Computed values

1. zinc blende GaP, Sb substitutional on Ga (Sb(Ga)), charge -1, spin 1/2, about C3v symmetry, nucleus: P with 4 Ga at 2.36 to 2.37 Å, 6.65 Å from the atom with the most spin, mean of 3 alike: PBEsol on HSE06 geometries (remark: the isotropic part lacks core polarization; in a test radical the isotropic part was over 25% off the all-electron value) isotropic component of the phosphorus-31 hyperfine tensor 30.7 MHz, ³¹P anisotropic hyperfine coupling constant b (A∥ = a + 2b) 1.76 MHz